DFT results

compound  system  method  remark  shortest O-Zr bond distance [Å]  O-Zr bond length (max) [Å]  oxygen–zirconium bond distance to the adsorbate [Å]
hydroxylated ($\bar{1}$11) face of monoclinic-phase ZrO$_2$ bearing 4.5 bridging OH groups per square nanometer  surface O atom (bonded to 2 Zr, and to Zr of the adsorbate; 0.4 Å below the adsorbate-free surface's top heavy atom) beside the adsorbed product of the step (O)2Zr(NMe2)2* + H2O → (O)2Zr(NMe2)(OH)* + HNMe2 (earlier: Zr(NMe2)4 binds at O-H and loses NMe2 as HNMe2, then the grafted group loses NMe2 as HNMe2 to another O-H), surface coverage 0.75 nm⁻²  r2SCAN+rVV10  the product may have lower forms  2.03  2.23  2.05